Within DFT (LDA), TiIr7 (Fm-3m) is found to have a N(E) within ~0.4 eV of E_F of 0.775 states/eV per atom.